DFT results

Co3GaSn2 intermetallic (P6/mmm, hexagonal) by r²SCAN -> volumetric mass density 8.23 g/cm3, E_compound − E_competing phases 75 meV atom⁻¹, cohesive energy 3.91 eV atom⁻¹, total DOS at the Fermi energy 0.39 per eV per atom